{"formula": "monoclinic Cs2Pb2TeS2", "sg": "C2/m, monoclinic", "xc": "r2SCAN shifted to the HSE06 gap + spin-orbit coupling", "refractive index n (λ = 589 nm)": 2.39}
{"formula": "monoclinic titanium fluoride (TiF2)", "sg": "Pc, monoclinic", "xc": "r2SCAN+U+rVV10 shifted to the HSE06 gap", "refractive index at 589 nm normal to the bc plane": 1.60, "real part of the refractive index for E ∥ c at 589 nm": 3.68, "index of refraction for b-polarized light (589 nm)": 3.35}
{"formula": "K4Os2OCl10", "sg": "I4/mmm", "xc": "r2SCAN shifted to the HSE06 gap + spin-orbit coupling", "refractive index n (λ = 589 nm)": 2.88}
{"formula": "orthorhombic Ag2ClF2", "sg": "Fddd, orthorhombic", "xc": "r2SCAN shifted to the HSE06 gap", "refractive index n (λ = 589 nm)": 1.59}
{"formula": "triclinic strontium lanthanum titanium oxide (Sr3LaTi2O8)", "sg": "P1, triclinic", "xc": "r2SCAN+U shifted to the HSE06 gap", "refractive index n (λ = 589 nm)": 1.39}
{"formula": "tetragonal Cs2AuICl6", "sg": "I4/mmm, tetragonal", "xc": "r2SCAN+rVV10 shifted to the HSE06 gap", "refractive index n (λ = 589 nm)": 1.81}
{"formula": "C28H40O2", "sg": "P-1", "xc": "r2SCAN+rVV10 shifted to the HSE06 gap", "refractive index n (λ = 589 nm)": 3.37}
{"formula": "Sr2SnTe3", "sg": "Immm", "xc": "r2SCAN+rVV10 shifted to the HSE06 gap", "refractive index n (λ = 589 nm)": 2.94}
{"formula": "Y3ZrO6", "sg": "R-3", "xc": "r2SCAN shifted to the HSE06 gap", "refractive index n (λ = 589 nm)": 1.75}
{"formula": "triclinic rubidium copper bromide (Rb2Cu3Br8)", "sg": "P-1, triclinic", "xc": "r2SCAN+rVV10 shifted to the HSE06 gap", "RI at 589 nm (vibration direction 28° from b)": 2.15, "refractive index (589 nm, 52° from c)": 2.45, "index of refraction at 589 nm along a principal axis tilted 43° from a": 2.83}
{"formula": "orthorhombic sodium rhodium hydride (Na3RhH4)", "sg": "Cmcm, orthorhombic", "xc": "r2SCAN shifted to the HSE06 gap", "refractive index n (λ = 589 nm)": 1.91}
{"formula": "monoclinic rubidium thallium sulfide (Rb2Tl2S3)", "sg": "C2/m, monoclinic", "xc": "r2SCAN+rVV10 shifted to the HSE06 gap", "refractive index n (λ = 589 nm)": 2.12}